{"formula": "monolayer SiS (SnS type)", "case": "relaxed from a polar start", "xc": "r2SCAN", "remark": "not checked against measurements; another form is lower than the polar one", "lattice constant along the armchair direction [Å]": 4.793, "zigzag-direction cell parameter [Å]": 3.329, "thickness from atomic positions (z_max − z_min) [Å]": 2.51, "armchair-axis polar displacement δ of the metal atoms [Å]": 0.881}
{"formula": "alpha-quartz SiO2", "sg": "P3221", "case": "S on O's site next to Sn on Si's site, net spin 1 μB at charge +3 and 0 μB at charge +2, in a metastable form at charge +2", "xc": "HSE06", "remark": "it has rearranged away from the named sites; one charge is never the lowest (negative U); an unsure charge correction", "generalised configuration coordinate offset ΔQ between the +3 and +2 charge states [amu^½ Å]": 4.84, "largest atom displacement on changing charge state, +3/+2 [Å]": 0.31}
{"formula": "non-crystalline In-Zn oxide of metal composition In:Zn = 5:1", "case": "H atom (neighbours In at 1.81 Å (which has 5 O), In at 2.13 Å (5 O); nearest O at 2.38 and 2.55 Å) at interstitial H (charge -1; as H on metal; nearest metals In at 1.8 Å, In at 2.1 Å, In at 2.8 Å, In at 3.1 Å and In at 3.2 Å)", "xc": "HSE06 on r2SCAN geometries", "remark": "such values missed their lab check, which had only other elements; a learned potential made the glass; usually not the lowest form at this charge", "C_Q (e²qQ/h) of ²H [MHz]": 0.058, "asymmetry parameter η of the electric field gradient tensor": 0.15}
{"formula": "wurtzite GaN", "sg": "P63mc", "case": "Cd on Ga's site next to interstitial H, charge 0, atom: N with 1 H at 1.03 Å, 3 Ga at 1.99 to 2.00 Å and 1 Cd at 2.36 Å, 1.0 Å from the defect", "xc": "PBEsol ΔSCF on r2SCAN geometries", "remark": "such values missed their lab check", "E_B(N 1s) − E_B(N 1s, perfect crystal) [eV]": 0.80}
{"formula": "monoclinic ZrO2", "sg": "P2_1/c, #14", "case": "Ca–vacancy complex (Ca_Zr–V_O), charge -1, spin 1/2, on the O site with 3 Zr at a mean 2.09 Å, about C1 symmetry, nucleus: Ca with 6 O at 2.19 to 2.36 Å, part of the defect, 4.06 Å from the atom with the most spin", "xc": "HSE06", "calcium-43 NQCC [MHz]": -4.81, "η_Q": 0.46, "Voronoi spin population of the atom [electrons]": 0.108, "PAW-sphere s spin population of the atom [electrons]": 0.007, "p-orbital spin population in the atom's PAW sphere [electrons]": 0.003, "d-projected spin magnetization within the atom's PAW sphere [electrons]": 0.015}
{"formula": "BN(100) surface", "sg": "F-43m, #216", "case": "18.0 Å slab, with a stepped cut in a cell of 5.11 × 5.11 Å, for the N atom 0.05 Å below the outermost atom", "xc": "r2SCAN", "remark": "may depend on the slab's thickness", "partial charge from Bader analysis [e]": -2.24, "minimum N-B distance [Å]": 1.445}
{"formula": "V_O + S near the interface of a-HfO2 on a-In2O3", "case": "2.4 Å into the amorphous In2O3 from interface 1", "xc": "HISS", "remark": "one site in one model; one charge is only metastable; the glass itself may hold the carrier; includes a wider rearrangement of the stack; its depth differs with its charge; the same calculation in HSE06 missed its lab check", "Fermi level above the amorphous In2O3 VBM at which charge states +2 and +1 have equal formation energy [eV]": 3.45}
{"formula": "clean (110) surface of GaP", "case": "etch step (*P)2(*PCl)GaCl → the surface without it + GaCl(g) (GaCl leaving; once the site has reacted with 1 Cl2), 1.25 nm² cell", "xc": "r2SCAN+rVV10", "remark": "not checked against measurements", "ΔE_rxn including desorption of the products [eV]": 3.19, "energy change on desorption of the gaseous product [eV]": 1.30}
{"formula": "amorphous Ga-Zn oxide (Ga:Zn = 2:1)", "case": "O atom (bonded to 2 Ga and 1 Zn; 2.76 Å from the defect) (the higher in coupling of 2 such) at an O vacancy holding one H (charge -1; as H on metal; the missing O was bonded to 2 Ga and 1 Zn; nearest metals Zn at 1.8 Å, Ga at 1.8 Å, Ga at 2.4 Å, Ga at 3.0 Å and Ga at 3.2 Å)", "xc": "LAK on r2SCAN geometries", "remark": "such values missed their lab check; a learned potential made the glass; it may ionize in a larger cell; metals trap two of the electrons", "nuclear quadrupole coupling constant C_Q of ¹⁷O [MHz]": 4.95}
{"formula": "second intermediate in the aqueous cleavage of the In-O bond of In(OH)2(H2O)-OSn(OH)3 (a cluster model of an oxide of In, Ga, Zn or Sn, such as IGZO or ITO) by HF2⁻", "case": "3 further explicit waters, etchant at 1 mol/L, a path on which the metal first binds the new group; at this point: with the bond whole and a new group other than water on the metal", "xc": "ωB97M-V/SMD//B3LYP-D4", "Wiberg index of the scissile In–O bond to the leaving group": 0.37}
{"formula": "ordered Hf0.5Zr0.5O2", "sg": "Pc, #7", "case": "Ti on the Hf site (Ti_Hf), net spin 2 μB at charge +2 and 1 μB at charge +1", "xc": "HSE06", "remark": "the same atoms are lower as another defect", "generalised configuration coordinate offset ΔQ between the +2 and +1 charge states [amu^½ Å]": 2.82, "largest atom displacement on changing charge state, +2/+1 [Å]": 0.18}
{"formula": "rutile SnO2", "case": "Al–Sb complex (Al_Sn–Sb_Sn), charge +1, spin 1/2, about C1 symmetry, nucleus: O with 1 Al at 2.12 Å and 2 Sn at 2.22 Å, with the most spin", "xc": "r2SCAN on HSE06 geometries", "eQV_zz/h at the ¹⁷O nucleus [MHz]": -9.03, "Voronoi spin population of the atom [electrons]": 0.707}
{"formula": "gas-phase reaction MoCp2 + C6H5OH → MoH(OC6H5)Cp2", "case": "second reactant: a molecular model of a phenolic hydroxyl; surface modeled: an oxidised carbon mask, or a resist", "xc": "PBE0-D3(BJ)//ωB97X-D3(BJ)", "remark": "not checked against measurements", "enthalpy of reaction at 298 K [kJ/mol]": -103.2}
{"formula": "non-crystalline Ga-Zn oxide of metal composition Ga:Zn = 5:1", "case": "O atom (of a hydroxyl; neighbours Ga at 1.99 Å (which has 5 O), Zn at 2.07 Å (5 O), Zn at 2.16 Å (3 O); H at 0.973 Å; 0.97 Å from the defect) at interstitial H (charge -1; as a hydroxyl; nearest metals Zn at 2.5 Å, Ga at 2.5 Å, Zn at 2.6 Å, Ga at 2.8 Å and Ga at 3.0 Å)", "xc": "r2SCAN ΔSCF", "remark": "a learned potential made the glass; metals trap two of the electrons; without the cell's charged background, about 0.2 eV higher per unit of positive charge", "O 1s core-level binding energy shift relative to the O average in the defect-free film [eV]": 0.97}
{"formula": "hydroxylated wurtzite ZnO(0001) surface with 5.6 OH per nm² in bridge sites", "case": "surface Zn atom (bonded to 3 O, and to Cl of the adsorbate; 1.5 Å below the adsorbate-free surface's top heavy atom) beside intact adsorbed SiH2Cl2, coverage 0.92 per nm²", "xc": "r2SCAN ΔSCF on r2SCAN+rVV10 geometries", "remark": "its lab check passed, but had no case like this; the slab has an unscreened polarization field; the slab's own field lowers the top's lines by roughly 0.2 eV against the substrate's; its calibration, in a metal, may not carry over; at best metastable, as a reacted form is lower; a bond of the surface opens", "Zn 2p3/2 BE (vs. E_vac of the adsorbate-free surface, one-point calibration to experiment) [eV]": 1024.52}
{"formula": "monoclinic HfO2", "case": "Ca–W complex (Ca_Hf–W_Hf), charge +1, spin 1/2, about C1 symmetry, nucleus: W with 7 O at 1.81 to 2.30 Å, part of the defect, 3.76 Å from the atom with the most spin", "xc": "HSE06", "remark": "this charge is never the stable one", "Voronoi spin population of the atom [electrons]": -0.001, "d-projected spin magnetization within the atom's PAW sphere [electrons]": -0.001}